Calculated properties

V₃Sb (110) (Pm3̄n) on a NiSi (001) (Pnma) substrate was studied in r2SCAN+rVV10, where its work per unit area to separate the interface into two free surfaces equals 5.01 J m⁻², its shortest film–substrate distance equals 2.35 angstrom and its Φ(V₃Sb) − Φ(NiSi) equals -0.792 eV.

AuBr (001) (P4₂/ncm) on a GaAs (100) (F4̄3m) substrate, fit 2 was studied in r2SCAN+rVV10, where its work per unit area to separate the interface into two free surfaces equals 0.320 J m⁻², its shortest film–substrate distance equals 3.19 angstrom and its interface dipole equals -0.545 eV.

Within r2SCAN+rVV10, R-3m CuAlO2(01-12) on P21/m TiS3(001) is found to have a work per unit area to separate the interface into two free surfaces of 0.427 J m⁻², a shortest film–substrate distance of 2.87 angstrom and an interface dipole of -0.205 eV.

Within r2SCAN+rVV10, TaN (101̄1) (P6̄2m) on a Cu (110) (Fm3̄m) substrate is found to have a work per unit area to separate the interface into two free surfaces of 2.62 J m⁻², a shortest film–substrate distance of 1.87 angstrom and a Φ(TaN) − Φ(Cu) of -0.439 eV.

AuI (001) (P4₂/ncm) on a Ga₂O₃ (100) (C2/m) substrate was studied in r2SCAN+rVV10, where its work per unit area to separate the interface into two free surfaces equals 0.291 J m⁻², its shortest film–substrate distance equals 3.32 angstrom and its interface dipole equals -0.0611 eV.

Within r2SCAN+rVV10, TbNiSb (110) (F4̄3m) on a CuInS₂ (110) (I4̄2d) substrate is found to have a work per unit area to separate the interface into two free surfaces of 1.43 J m⁻², a shortest film–substrate distance of 2.29 angstrom and an interface dipole of -1.22 eV.

Within r2SCAN+rVV10, Pt (100) (Fm3̄m) on an Y₂GeO₅ (201̄) (C2/c) substrate (remark: this method failed a lab check: work of separation) is found to have a work per unit area to separate the interface into two free surfaces of 1.40 J m⁻².

GaSb (110) (F4̄3m) on a BaSnO₃ (100) (Pm3̄m) substrate was studied in r2SCAN+rVV10, where its work per unit area to separate the interface into two free surfaces equals 0.910 J m⁻², its shortest film–substrate distance equals 1.91 angstrom and its interface dipole equals 0.213 eV.

Im-3m Mo(110) on P63/mmc YCuO2(10-10) was studied in r2SCAN+rVV10 (remark: this method failed a lab check: work of separation), where its work per unit area to separate the interface into two free surfaces equals 1.68 J m⁻².

Within r2SCAN+rVV10, R-3c GaF3(10-14) on R-3c AlF3(10-14), fit 2 is found to have a work per unit area to separate the interface into two free surfaces of 2.45 J m⁻², a shortest film–substrate distance of 1.81 angstrom and an interface dipole of -0.759 eV.

YSi₂ (001) (I4₁/amd) on an Ag (100) (Fm3̄m) substrate was studied in r2SCAN+rVV10, where its work per unit area to separate the interface into two free surfaces equals 2.41 J m⁻², its shortest film–substrate distance equals 2.53 angstrom and its Φ(YSi₂) − Φ(Ag) equals 0.289 eV.

GaSe (0001) (P6₃/mmc) on a Cs₂TeBr₆ (111) (Fm3̄m) substrate was studied in r2SCAN+rVV10, where its work per unit area to separate the interface into two free surfaces equals 0.234 J m⁻², its shortest film–substrate distance equals 3.85 angstrom and its interface dipole equals 0.150 eV.

Hf₅Si₃ (101̄0) (P6₃/mcm) on a CuAu₃ (110) (Pm3̄m) substrate was studied in r2SCAN+rVV10, where its work per unit area to separate the interface into two free surfaces equals 4.06 J m⁻², its shortest film–substrate distance equals 2.39 angstrom and its Φ(Hf₅Si₃) − Φ(CuAu₃) equals -1.20 eV.

Within r2SCAN+rVV10, Pd₄S (100) (P4̄2₁c) on a CoSi₂ (110) (Fm3̄m) substrate is found to have a work per unit area to separate the interface into two free surfaces of 3.93 J m⁻², a shortest film–substrate distance of 2.30 angstrom and a Φ(Pd₄S) − Φ(CoSi₂) of 0.00167 eV.

Hf₃Ge₂ (100) (P4/mbm) on a Cu (100) (Fm3̄m) substrate was studied in r2SCAN+rVV10, where its work per unit area to separate the interface into two free surfaces equals 3.24 J m⁻², its shortest film–substrate distance equals 2.42 angstrom and its Φ(Hf₃Ge₂) − Φ(Cu) equals -1.19 eV.

Im-3m Ta(100) on Cmcm MgTi2O5(001) was studied in r2SCAN+rVV10 (remark: this method failed a lab check: work of separation), where its work per unit area to separate the interface into two free surfaces equals 2.40 J m⁻².

Within r2SCAN+rVV10, NbN (100) (Fm3̄m) on an InGaZnO₄ (112̄0) (R3m) substrate (remark: this method failed a lab check: work of separation) is found to have a work per unit area to separate the interface into two free surfaces of 2.07 J m⁻².

CoAl (111) (Pm3̄m) on a MgAl₂Se₄ (0001) (R3̄m) substrate was studied in r2SCAN+rVV10 (remark: this method failed a lab check: work of separation), where its work per unit area to separate the interface into two free surfaces equals 1.18 J m⁻².

V (100) (Im3̄m) on a WSi₂ (001) (I4/mmm) substrate was studied in r2SCAN+rVV10, where its work per unit area to separate the interface into two free surfaces equals 5.31 J m⁻², its shortest film–substrate distance equals 2.35 angstrom and its Φ(V) − Φ(WSi₂) equals -0.851 eV.

Fd-3m MgSc2S4(100) on P42/mnm MgSb2O6(001) was studied in r2SCAN+rVV10, where its work per unit area to separate the interface into two free surfaces equals 1.81 J m⁻², its shortest film–substrate distance equals 1.65 angstrom and its interface dipole equals 0.746 eV.

ZrSe₃ (001) (P2₁/m) on a GaAs (100) (F4̄3m) substrate was studied in r2SCAN+rVV10, where its work per unit area to separate the interface into two free surfaces equals 0.275 J m⁻², its shortest film–substrate distance equals 2.51 angstrom and its interface dipole equals 0.316 eV.

Ag₃PO₄ (110) (P4̄3n) on a TiNiSn (110) (F4̄3m) substrate was studied in r2SCAN+rVV10, where its work per unit area to separate the interface into two free surfaces equals 2.50 J m⁻², its shortest film–substrate distance equals 1.91 angstrom and its interface dipole equals 0.266 eV.

Within r2SCAN+rVV10, Ru₂Si (010) (Pnma) on a TaB₂ (101̄1) (P6/mmm) substrate is found to have a work per unit area to separate the interface into two free surfaces of 3.89 J m⁻², a shortest film–substrate distance of 2.07 angstrom and a Φ(Ru₂Si) − Φ(TaB₂) of 0.367 eV.

TeO₃ (101̄1) (R3̄c) on a HgCdO₂ (111̄) (C2/m) substrate was studied in r2SCAN+rVV10, where its work per unit area to separate the interface into two free surfaces equals 1.07 J m⁻², its shortest film–substrate distance equals 1.88 angstrom and its interface dipole equals 0.938 eV.

Within r2SCAN+rVV10, In (110) (I4/mmm) on a CaTi₂O₄ (001) (Cmcm) substrate is found to have a work per unit area to separate the interface into two free surfaces of 1.27 J m⁻², a shortest film–substrate distance of 3.17 angstrom and a Φ(In) − Φ(CaTi₂O₄) of 1.42 eV.

Within r2SCAN+rVV10, F-43m ZnTe(111)B on P63/mmc MoSe2(0001), fit 2 is found to have a work per unit area to separate the interface into two free surfaces of 0.303 J m⁻², a shortest film–substrate distance of 2.64 angstrom and an interface dipole of 1.14 eV.

Within r2SCAN+rVV10, P42/nmc ZrO2(100) on F-43m InSb(110) is found to have a work per unit area to separate the interface into two free surfaces of 0.742 J m⁻², a shortest film–substrate distance of 2.19 angstrom and an interface dipole of -1.25 eV.

Sr₂B₂O₅ (101) (P2₁/c) on a Ta₃N₅ (001) (Cmcm) substrate was studied in r2SCAN+rVV10, where its work per unit area to separate the interface into two free surfaces equals 1.76 J m⁻², its shortest film–substrate distance equals 2.11 angstrom and its interface dipole equals -3.22 eV.

Within r2SCAN+rVV10, WSi₂ (001) (I4/mmm) on a Ta₂C (101̄0) (P3̄m1) substrate, fit 4 is found to have a work per unit area to separate the interface into two free surfaces of 5.07 J m⁻², a shortest film–substrate distance of 2.52 angstrom and a Φ(WSi₂) − Φ(Ta₂C) of 0.278 eV.

Within r2SCAN+rVV10, Pm-3n Nb3Sn(100) on P6/mmm BaAg5(11-21) is found to have a work per unit area to separate the interface into two free surfaces of 2.27 J m⁻², a shortest film–substrate distance of 2.85 angstrom and a Φ(Nb₃Sn) − Φ(BaAg₅) of 0.881 eV.

Within r2SCAN+rVV10, HfO₂ (111̄) (P2₁/c) on a Ca₄Sb₂O (001) (I4/mmm) substrate is found to have a work per unit area to separate the interface into two free surfaces of 0.737 J m⁻², a shortest film–substrate distance of 2.29 angstrom and an interface dipole of -0.340 eV.

Ca (100) (Fm3̄m) on a Ca₄P₂O (001) (I4/mmm) substrate was studied in r2SCAN+rVV10 (remark: this method failed a lab check: work of separation), where its work per unit area to separate the interface into two free surfaces equals 0.722 J m⁻².